Simulation summary

Task: estimate the r²SCAN result for a copper substitutional on calcium (CuCa) in orthorhombic calcium tellurate (CaTeO4) [Pbcn, no. 60] (1/8 substitution).
Answer: net spin moment of the cell 1 μB and largest spin moment on one atom 0.710 μB

Q: What does N12 give for a neutral indium vacancy (VIn) (site 2 of 5) in orthorhombic ordered InP0.5As0.5 [Pmm2, no. 25] (periodic cell with 32 atoms) (remark: doubtful: the moment doesn't fit the electron count, so bands are partly filled on this k-mesh)?
A: The net spin moment of the cell is 1.22 μB and the largest spin moment on one atom is 0.145 μB.

Task: estimate the WC result for a phosphorus substitutional on oxygen (PO) (3-fold site) in cubic ordered Hf0.75Ti0.25O2 [P-43m, no. 215] (1/16 substitution).
Answer: net spin moment of the cell 1 μB and largest spin moment on one atom 0.442 μB

Q: What does PBEsol give for Fe substituting for Ga in In3Ga2As3Sb2 [F222] (1 in 6) (remark: doubtful: the moment doesn't fit the electron count, so bands are partly filled on this k-mesh)?
A: The net spin moment of the cell is 3.375 μB and the largest spin moment on one atom is 2.704 μB.

Task: estimate the AM05 result for Ge substituting for As (next to 1 Al and 3 Ga) in GaAl2As3 [P3m1] (1 in 12) (remark: doubtful).
Answer: net spin moment of the cell 0.002 μB and largest spin moment on one atom 0.000 μB

Task: estimate the PBEsol result for a hafnium substitutional on vanadium (Hf_V) in B-vanadium pentoxide [C2/c, no. 15] (dopant: Hf, 25%).
Answer: net spin moment of the cell 1 μB and largest spin moment on one atom 0.413 μB

Q: What does TASK give for a cadmium substitutional on gallium (CdGa) (site 2 of 3) in trigonal Ga3Al3AsSb5 [P3m1, no. 156] (1/12 substitution) (remark: doubtful: the moment doesn't fit the electron count, so bands are partly filled on this k-mesh)?
A: The net spin moment of the cell is 0.555 μB and the largest spin moment on one atom is 0.071 μB.

Q: What does r²SCAN give for a neutral antimony vacancy (VSb) (site 3 of 3) in trigonal ordered Ga0.25Al0.75As0.25Sb0.75 [P3m1, no. 156] (periodic cell with 32 atoms) (remark: doubtful)?
A: The net spin moment of the cell is 0.333 μB and the largest spin moment on one atom is 0.046 μB.

Q: What does r2SCAN+D3(BJ)+SOC give for As substituting for S in SiSSe [C2/m] (25% As)?
A: The net spin moment of the cell is 0.997 μB, the largest spin moment on one atom is 0.366 μB and the largest orbital moment on one atom, in size is 0.001 μB.

Task: estimate the PBEsol result for a vanadium substitutional on gallium in beta-gallium selenide (1/16 substitution).
Answer: net spin moment of the cell 2 μB and largest spin moment on one atom 2.335 μB

Task: estimate the r2SCAN+D3(BJ) result for P substituting for Te (site 2 of 2) in InGa2TeSe2 [P3m1] (1 in 8) (remark: doubtful: the moment doesn't fit the electron count, so bands are partly filled on this k-mesh).
Answer: net spin moment of the cell 0.565 μB and largest spin moment on one atom 0.084 μB

Task: estimate the PBEsol result for a niobium substitutional on copper (NbCu) (site 2 of 2) in tetragonal Cu2ZnGeTe4 [I-4, no. 82] (1/8 substitution) (remark: doubtful: the moment doesn't fit the electron count, so bands are partly filled on this k-mesh).
Answer: net spin moment of the cell 0.689 μB and largest spin moment on one atom 0.516 μB

Task: estimate the r²SCAN result for Ag substituting for Ti in orthorhombic CaTiO3 [Pnma] (1 in 8) (remark: doubtful).
Answer: net spin moment of the cell 0.111 μB and largest spin moment on one atom 0.041 μB

Task: estimate the PBEsol result for a bromine substitutional on sulfur (BrS) (2-fold site) in monoclinic RbFeS2 [C2/m, no. 12] (1/20 substitution) (remark: doubtful).
Answer: net spin moment of the cell 0.023 μB and largest spin moment on one atom 2.449 μB

Q: What does PBEsol+SOC give for W substituting for Cd in CdIn2O4 [I41/amd] (1 in 4) (remark: doubtful: the moment doesn't fit the electron count, so bands are partly filled on this k-mesh)?
A: The net spin moment of the cell is 1.818 μB, the largest spin moment on one atom is 1.246 μB and the largest orbital moment on one atom, in size is 0.289 μB.

Task: estimate the LDA result for a neutral sulfur vacancy (VS) (next to 3 Mn) in monoclinic Mn2SnS6 [C2/m, no. 12] (periodic cell with 27 atoms) (remark: doubtful: the moment doesn't fit the electron count, so bands are partly filled on this k-mesh).
Answer: net spin moment of the cell 18.63 μB and largest spin moment on one atom 3.240 μB

Task: estimate the r2SCAN+D3(BJ)-ATM result for a palladium substitutional on indium (PdIn) in hexagonal yttrium indium oxide [P6_3cm, no. 185] (1/6 substitution).
Answer: net spin moment of the cell 1 μB and largest spin moment on one atom 0.574 μB

Q: What does vdW-DF2 give for a neutral strontium vacancy (VSr) in rhombohedral strontium hafnate (SrHfO3) [R-3, no. 148] (periodic cell with 30 atoms)?
A: The net spin moment of the cell is 2 μB and the largest spin moment on one atom is 0.240 μB.

Task: estimate the r2SCAN+D3(BJ)-ATM result for a nitrogen substitutional on oxygen (NO) (6-fold site) in orthorhombic RbSr2BiO5 [Immm, no. 71] (1/20 substitution).
Answer: net spin moment of the cell 1 μB and largest spin moment on one atom 0.736 μB

Task: estimate the r²SCAN result for an antimony substitutional on silicon (SbSi) in trigonal BaCa2MgSi2O8 [P-3, no. 147] (1/6 substitution).
Answer: net spin moment of the cell 1 μB and largest spin moment on one atom 0.253 μB

Q: What does r²SCAN give for a neutral Yb-on-K antisite in CsK2YbP2O8 [P-3m1] (28-atom cell) (remark: 4f levels left out; 4f moments left out)?
A: The net spin moment of the cell is 1 μB and the largest spin moment on one atom is 0.170 μB.

Q: What does PBEsol give for a neutral C vacancy (site 4 of 6) in HfTi3Si2C6 [P3m1] (48-atom cell) (remark: doubtful)?
A: The net spin moment of the cell is 0.396 μB and the largest spin moment on one atom is 0.090 μB.

Task: estimate the mBJ result for Ta substituting for Al in ScAlO3 perovskite [Pnma] (12.5% Ta).
Answer: net spin moment of the cell 2 μB and largest spin moment on one atom 1.101 μB

Task: estimate the HSE06 result for a silicon substitutional on phosphorus (SiP) in a sheet of MgPSe3 (dopant: Si, 12.5%) (remark: doubtful).
Answer: net spin moment of the cell 1 μB